With HSE06 on r2SCAN geometries, we obtain for an O atom (bonded to 2 In and 2 Ga; 2.59 Å from the defect) at an O vacancy holding two H (charge +2; as one H on metal and a hydroxyl; the missing O was bonded to 3 In and 1 Ga; nearest metals In at 2.1 Å, Ga at 2.2 Å, In at 2.2 Å, In at 2.5 Å and In at 3.4 Å) in amorphous In-Ga oxide (In:Ga = 3:1) (remark: such values missed their lab check; a learned potential made the glass) a quadrupole coupling C_Q of ¹⁷O of 1.86 MHz.
Calculations on an O atom (bonded to 3 In and 1 Zn; 2.75 Å from the defect) at interstitial H (charge -1; as H on metal; nearest metals In at 1.9 Å, In at 2.0 Å, In at 2.8 Å, Zn at 3.0 Å and In at 3.2 Å) in amorphous In-Zn oxide (In:Zn = 5:1) with HSE06 on r2SCAN geometries (remark: such values missed their lab check; a learned potential made the glass; usually not the lowest form at this charge; includes a lasting rearrangement of the glass) yield a quadrupole coupling C_Q of ¹⁷O of 2.49 MHz.
With HSE06 on r2SCAN geometries, we obtain for an O atom (bonded to 3 Ga; 3.03 Å from the defect) at an O vacancy holding one H (charge +1; as H on metal; the missing O was bonded to 1 In and 2 Ga; nearest metals Ga at 1.9 Å, Ga at 2.1 Å, In at 2.2 Å, Ga at 3.6 Å and Ga at 3.6 Å) in amorphous InGaO_x (In/Ga = 1/5) (remark: such values missed their lab check; a learned potential made the glass; the sign means little, as η is near 1) a quadrupole coupling C_Q of ¹⁷O of -4.67 MHz.
With LAK on r2SCAN geometries, we obtain for an O atom (bonded to 2 In, 1 Ga and 2 Zn; 3.34 Å from the defect) at an O vacancy (charge +2; the missing O was bonded to 2 In and 1 Zn; nearest metals In at 2.3 Å, In at 2.5 Å, Zn at 2.8 Å, Ga at 2.9 Å and Ga at 3.0 Å) in amorphous multicomponent oxide with In, Ga and Zn cations in a mole ratio of 2:1:3 (remark: such values missed their lab check; a learned potential made the glass) a quadrupole coupling C_Q of ¹⁷O of 3.40 MHz.
Calculations on an O atom (bonded to 4 Zn at 1.96 to 2.05 Å) in amorphous InZnO_x (In/Zn = 1/3) (no defects, quench #5) with r2SCAN with semicore states (remark: such values missed their lab check; a learned potential made the glass) yield a quadrupole coupling C_Q of ¹⁷O of -1.51 MHz.
Calculations on an O atom (bonded to 1 In, 1 Ga and 1 Zn; to 1 In, 1 Ga and 2 Zn without the defect; 3.95 Å from the defect) at an O vacancy holding one H (charge -1; as H on metal; the missing O was bonded to 2 Ga and 2 Zn; nearest metals Zn at 1.3 Å, Ga at 1.9 Å, Ga at 2.4 Å, Zn at 2.5 Å and Zn at 2.9 Å) in amorphous multicomponent oxide with In, Ga and Zn cations in a mole ratio of 1:1:4 with HSE06 on r2SCAN geometries (remark: such values missed their lab check; a learned potential made the glass; metals trap two of the electrons, and in HSE06 such forms are almost never as stable as charge +1) yield a quadrupole coupling C_Q of ¹⁷O of 5.99 MHz.
Calculations on an O atom (bonded to 2 Ga and 1 Zn; 3.62 Å from the defect) at an O vacancy holding two H (charge +2; as one H on metal and a hydroxyl; the missing O was bonded to 2 Ga and 1 Zn; nearest metals Zn at 1.7 Å, Ga at 1.8 Å, Ga at 3.1 Å, Ga at 3.3 Å and Ga at 3.3 Å) in amorphous GaZnO_x (Ga/Zn = 2/1) with LAK on r2SCAN geometries (remark: such values missed their lab check; a learned potential made the glass; includes a lasting rearrangement of the glass) yield a quadrupole coupling C_Q of ¹⁷O of 3.14 MHz.
Calculations on an O atom (bonded to 3 Ga; 2.59 Å from the defect) at an O vacancy holding one H (charge +1; as H on metal; the missing O was bonded to 2 Ga and 1 Zn; nearest metals Ga at 1.7 Å, Ga at 2.2 Å, Zn at 2.7 Å, Ga at 2.9 Å and Ga at 3.5 Å) in amorphous multicomponent oxide with In, Ga and Zn cations in a mole ratio of 1:4:1 with LAK on r2SCAN geometries (remark: such values missed their lab check; a learned potential made the glass) yield a quadrupole coupling C_Q of ¹⁷O of 4.29 MHz.
Calculations on an O atom (bonded to 2 In and 1 Ga; 2.53 Å from the defect) at interstitial H (charge -1; as H on metal; nearest metals In at 1.8 Å, In at 1.8 Å, Ga at 3.0 Å, Ga at 3.1 Å and In at 3.3 Å) in amorphous InGaO_x (In/Ga = 2/1) with DFT (r2SCAN) (remark: such values missed their lab check; a learned potential made the glass; usually not the lowest form at this charge) yield a quadrupole coupling C_Q of ¹⁷O of 5.02 MHz and a field-gradient asymmetry η of 0.77.
With r2SCAN with semicore states, we obtain for an O atom (bonded to 3 Ga at 1.85 to 1.89 Å) (the 2nd highest in coupling of 4 such) in amorphous GaZnO_x (Ga/Zn = 5/1) (no defects, quench #8) (remark: such values missed their lab check; a learned potential made the glass) a quadrupole coupling C_Q of ¹⁷O of 5.80 MHz.
With LAK on r2SCAN geometries, we obtain for an O atom (bonded to 1 In and 2 Ga at 1.84 to 2.09 Å) in amorphous InGaO_x (In/Ga = 1/2) (no defects, quench #5) (remark: such values missed their lab check; a learned potential made the glass) a quadrupole coupling C_Q of ¹⁷O of 5.10 MHz.
With LAK on r2SCAN geometries, we obtain for an O atom (bonded to 2 Ga and 2 Zn; 3.02 Å from the defect) at an O vacancy with one H 2.4 Å away (charge -1; as H on metal; the missing O was bonded to 1 Ga and 2 Zn; the metals nearest to the vacant site are Ga at 1.4 Å, Zn at 1.6 Å, Zn at 1.7 Å, Ga at 3.3 Å and Ga at 3.4 Å) in amorphous GaZnO_x (Ga/Zn = 1/1) (remark: such values missed their lab check; a learned potential made the glass; metals trap two of the electrons) a quadrupole coupling C_Q of ¹⁷O of -3.24 MHz.